According to r2SCAN meta-GGA, ScZrN2 (P42/mmc) has a bulk modulus of 241 GPa.

At the GGA-PBEsol level, L12 PdCu3 (Pm-3m) shows a bulk modulus of 178 GPa.